First-principles data

When the (100) surface of Ho3Pt in Pnma (ending in Ho over Pt) is calculated with DFT (r2SCAN), the perpendicular relaxation of the outermost holmium atoms away from the slab's central plane is -0.24 Å.
When the (10-2) surface of Rb3SmP2S8 in P21 (ending in Rb over 2 S, S (out of PS2), Rb, PS (out of PS2) and P) is calculated with r2SCAN+rVV10, the surface energy is 0.25 J m-2.
We ran r2SCAN+rVV10 on the (-112) Ge4SeS3 surface in P-1 (terminated by 2 S, with Se beneath) and found that its surface energy is 0.37 J m-2.
When the (10-1) silver diphosphide surface in P2_1/c (Ag-terminated, with P beneath, from the bulk band edges) is calculated with hybrid DFT (HSE06), the E_vac − E_CBM is 3.59 eV.
We ran DFT (r2SCAN) on the dilute limit of Te doping in Ru9Zn7Sb8 in Fm-3m (remark: it replaces Sb; with a chemical potential of -0.47 eV for the replaced atom) and found that its enthalpy of solution from the pure element is -0.50 eV.
When Bi2SeSI2 in Pm is calculated with hybrid DFT (HSE06), the calculated monolayer energy gap is 2.30 eV.
When Ni substituting for Sr (Ni(Sr)) in orthorhombic distrontium silicide (Wyck. 4c, x/a = 0.15, y/b = 0.25, z/c = 0.58) is calculated with r2SCAN with HSE06 band edges (remark: further charges may be stable), the (2+/0) defect level above the top of the valence band is 0.39 eV, the (2+/0) defect level below the bottom of the conduction band is 0.43 eV, the (0/-) defect level above the top of the valence band is 0.52 eV and the (0/-) defect level below the bottom of the conduction band is 0.30 eV.
We ran r2SCAN with HSE06 band edges on Gd substituting for Cd (Gd(Cd)) in CdGeAsP in I2_12_12_1 (remark: 4f levels left out) and found that its (+/0) defect level below the bottom of the conduction band is 0.00 eV.
We ran r2SCAN with HSE06 band edges on K on Ba's site in BaGeF6 in R-3m (remark: further charges may be stable) and found that its number of unpaired electrons per defect of charge 0 is 1 and its number of unpaired electrons per defect of charge -1 is 0.00.
When the Rb vacancy (V(Rb)) in RbBS3 in P2_1/c (in the growth regime where the defect forms most readily) is calculated with r2SCAN with HSE06 band edges (remark: further charges may be stable), the defect formation energy E^f for a mid-gap Fermi level is -0.15 eV.
When the N-Nb pair (N(O)–Nb(Zr)) in monoclinic zirconia in P2_1/c is calculated with DFT (r2SCAN) (remark: N_O–Nb_Zr(+5) may not be converged), the metastable (5+/4+) defect level above the top of the valence band is 0.59 eV.
We ran DFT (r2SCAN) on the (102) surface of LaPt3Ga4 in P4/mmm (ending in Ga over PtGa) and found that its work function is 4.05 eV.